{"formula": "LaMgAu2Ga2", "sg": "P-3m1, No. 164", "xc": "r²SCAN", "mean Bader basin volume (La) [Å³]": 23.2, "mean Bader basin volume (Mg) [Å³]": 6.0, "mean Bader basin volume (Au) [Å³]": 28.7, "mean Bader basin volume (Ga) [Å³]": 18.9}
{"formula": "MgTiNi2Sb2", "sg": "I-42d", "xc": "r²SCAN", "mean Bader basin volume (Mg) [Å³]": 5.8, "mean Bader basin volume (Ti) [Å³]": 11.1, "mean Bader basin volume (Ni) [Å³]": 16.8, "mean Bader basin volume (Sb) [Å³]": 27.6}
{"formula": "Na5I4Cl", "sg": "I4/mmm, No. 139", "xc": "r2SCAN+rVV10", "mean Bader basin volume (Na) [Å³]": 10.1, "mean Bader basin volume (I) [Å³]": 53.9, "mean Bader basin volume (Cl) [Å³]": 42.0}
{"formula": "RbTl2Br4", "sg": "P2/m, No. 10", "xc": "r2SCAN+rVV10", "mean Bader basin volume (Rb) [Å³]": 29.0, "mean Bader basin volume (Tl) [Å³]": 29.5, "mean Bader basin volume (Br) [Å³]": 40.6}
{"formula": "MgRuO4", "sg": "P2/c, No. 13", "xc": "r²SCAN", "mean Bader basin volume (Mg) [Å³]": 4.7, "mean Bader basin volume (Ru) [Å³]": 9.4, "mean Bader basin volume (O) [Å³]": 12.6}
{"formula": "Ca8MgGa2", "sg": "Immm, No. 71", "xc": "r²SCAN", "mean Bader basin volume (Ca) [Å³]": 20.4, "mean Bader basin volume (Mg) [Å³]": 67.9, "mean Bader basin volume (Ga) [Å³]": 62.7}
{"formula": "MgZr4Zn", "sg": "P4/mmm, No. 123", "xc": "r²SCAN", "mean Bader basin volume (Mg) [Å³]": 12.1, "mean Bader basin volume (Zr) [Å³]": 24.2, "mean Bader basin volume (Zn) [Å³]": 20.9}
{"formula": "RhIr2Pt", "sg": "P4mm, No. 99", "xc": "r²SCAN", "mean Bader basin volume (Rh) [Å³]": 13.4, "mean Bader basin volume (Ir) [Å³]": 14.3, "mean Bader basin volume (Pt) [Å³]": 15.5}
{"formula": "V4Si4O13", "sg": "P-1", "xc": "r2SCAN+U", "mean Bader basin volume (V) [Å³]": 9.7, "mean Bader basin volume (Si) [Å³]": 2.8, "mean Bader basin volume (O) [Å³]": 14.4}
{"formula": "Cs2TaF7", "sg": "C2/c, No. 15", "xc": "r²SCAN", "mean Bader basin volume (Cs) [Å³]": 36.0, "mean Bader basin volume (Ta) [Å³]": 8.5, "mean Bader basin volume (F) [Å³]": 15.3}
{"formula": "Ca2PtAl4Ge2", "sg": "I4/mmm, No. 139", "xc": "r²SCAN", "mean Bader basin volume (Ca) [Å³]": 14.8, "mean Bader basin volume (Pt) [Å³]": 41.0, "mean Bader basin volume (Al) [Å³]": 8.3, "mean Bader basin volume (Ge) [Å³]": 37.9}
{"formula": "Tl3Mn2Cl7", "sg": "I4/mmm", "xc": "r2SCAN+U+rVV10", "mean Bader basin volume (Tl) [Å³]": 31.5, "mean Bader basin volume (Mn) [Å³]": 10.7, "mean Bader basin volume (Cl) [Å³]": 28.5}
{"formula": "Pr2Mn3Cu9As7", "sg": "P-6, No. 174", "xc": "r²SCAN", "mean Bader basin volume (Pr) [Å³]": 19.8, "mean Bader basin volume (Mn) [Å³]": 12.3, "mean Bader basin volume (Cu) [Å³]": 12.9, "mean Bader basin volume (As) [Å³]": 20.8}
{"formula": "GeSbS", "sg": "C2/m, No. 12", "xc": "r2SCAN+rVV10", "mean Bader basin volume (Ge) [Å³]": 17.8, "mean Bader basin volume (Sb) [Å³]": 32.0, "mean Bader basin volume (S) [Å³]": 28.0}
{"formula": "Y3Ag4Si4", "sg": "Immm, No. 71", "xc": "r²SCAN", "mean Bader basin volume (Y) [Å³]": 15.7, "mean Bader basin volume (Ag) [Å³]": 19.7, "mean Bader basin volume (Si) [Å³]": 21.4}
{"formula": "V2CoRh6", "sg": "Fmmm, No. 69", "xc": "r²SCAN", "mean Bader basin volume (V) [Å³]": 8.8, "mean Bader basin volume (Co) [Å³]": 10.6, "mean Bader basin volume (Rh) [Å³]": 15.2}